Crystal & Symmetry & System & Method & Remark & Result \\
\hline
MnO$_{12}$Sn$_3$Sr$_4$ & #229 & tin-119 Mössbauer spectra & r2SCAN meta-GGA & - & isomer shift against CaSnO3 or SnO2 (Sn) -0.05 mm/s; quadrupole splitting (Sn) -0.47 mm/s; field gradient Vzz (Sn) 5.67 ×10²¹ V/m²; field gradient's asymmetry (Sn) 0.00 \\
Br$_3$Cs$_2$FPb & #71 & - & r2SCAN+rVV10 shifted to the HSE06 gap & - & refractive index at 589 nm (along a) 1.74; refractive index at 589 nm (along b) 2.04; refractive index at 589 nm (along c) 1.91 \\
MnNa$_2$O$_6$Tl$_2$ & #12 & - & r2SCAN shifted to the HSE06 gap & - & calculated onset above band gap 0.48 eV; onset of direct absorption at 10 per μm 3.44 eV; direct absorption at 589 nm 0.00 per μm; efficiency of an ideal solar cell 0.5 μm thick by direct absorption 5.1 % \\
Ag$_2$CaSe$_4$Si & #23 & - & r2SCAN + SOC & - & valence spin splitting 0.00 meV; valence spin splitting coefficient α 0.06 eV Å; conduction spin splitting 0.00 meV \\
AsPd$_5$Sb & #123 & - & r2SCAN meta-GGA & metallic, and in good metals electrons carry most of the heat & bulk over shear modulus 5.96; longitudinal sound speed 4.25 km/s; transverse sound speed 1.57 km/s; mean sound speed 1.78 km/s; Debye temperature 209 K; minimum lattice thermal conductivity 0.64 W/(m K) \\
CoGaIO$_6$ & #163 & - & r2SCAN meta-GGA & - & electrons per atom (filled shells, Co 3d) 7.2; band centre from the valence band top (filled shells, Co 3d) -1.91 eV; electrons per atom (filled shells, Ga 4s) 0.5; band centre from the valence band top (filled shells, Ga 4s) -7.34 eV; electrons per atom (filled shells, Ga 4p) 0.7; band centre from the valence band top (filled shells, Ga 4p) -5.32 eV \\
HfIn$_7$Mg$_4$ & #164 & - & r2SCAN meta-GGA & metallic, and in good metals electrons carry most of the heat & bulk over shear modulus 2.86; longitudinal sound speed 3.52 km/s; transverse sound speed 1.72 km/s; mean sound speed 1.93 km/s; Debye temperature 201 K; minimum lattice thermal conductivity 0.47 W/(m K) \\
AgVCl6 & R-3 & - & r2SCAN meta-GGA & - & field gradient Vzz (Ag) -0.61 ×10²¹ V/m²; field gradient's asymmetry (Ag) 0.00; field gradient Vzz (V) 0.79 ×10²¹ V/m²; field gradient's asymmetry (V) 0.00; quadrupole coupling size (V) 0.995 MHz; highest NQR line (V) 0.213 MHz \\
CoLa$_2$O$_6$Pt & #148 & - & r2SCAN+U & - & elastic constant (C11) 260 GPa; elastic constant (C12) 158 GPa; elastic constant (C13) 120 GPa; elastic constant (C33) 234 GPa; elastic constant (C44) 62.7 GPa; elastic constant (C14) -3.4 GPa \\
CuPd$_6$Zn$_5$ & #65 & - & r2SCAN meta-GGA & - & formation energy -0.54 eV/atom \\
ScMn2B2 & I4/mmm & - & r2SCAN meta-GGA & - & absorption of a small sphere in water (400 to 700 nm) 11 μm²/μm³; absorption of a small sphere in water (700 to 1350 nm) 4.8 μm²/μm³ \\
AuNiRhSn & #216 & - & r2SCAN meta-GGA & - & mean Bader basin volume (Ni) 11.9 Å³; mean Bader basin volume (Rh) 16.0 Å³; mean Bader basin volume (Au) 17.9 Å³; mean Bader basin volume (Sn) 15.7 Å³ \\